| Crystal | Space group | Case | Theory | Remark | Result |
|---|---|---|---|---|---|
| monoclinic Bi₂InSbS₂Te₄ | Pm | 2D sheet, 3-layer | r2SCAN+D4 | doubtful | CBM depth below vacuum 4.37 eV |
| (112̄0)-oriented rhombohedral ordered CdS₀.₅Se₀.₅ surface | R3̄m | 7.9 Å thick | PBE+D4 | - | CBM depth below vacuum 4.91 eV |
| TiTaAl2 | Pmmm | neutral Al-on-Ta antisite, 32-atom cell, from the pure elements | GGA-PBE | doubtful: it includes the strain energy of another functional's geometry | E_form -0.26 eV |
| γ-SnF2 | P41212 | (001) surface, 12.4 Å film | DFT-LDA | doubtful: it includes the strain energy of another functional's geometry | surface energy σ 0.29 J m⁻² |
| (100)-oriented orthorhombic GeZrO₄ surface | Cmmm | 13.2 Å thick | GGA-PBEsol | - | valence band maximum below the vacuum level 7.73 eV |
| (010)-oriented orthorhombic aluminum niobate surface | Pbcn | 5.6 Å thick | HSE | - | CBM depth below vacuum 3.08 eV |
| (112̄0)-oriented trigonal ordered Cd₀.₂₅Zn₀.₇₅S surface | P3m1 | 9.8 Å thick | r²SCAN | - | valence band maximum below the vacuum level 6.39 eV |
| (010)-oriented orthorhombic TaWMoP₃ surface | Amm2 | 6.5 Å thick | r²SCAN | - | work function φ 4.48 eV |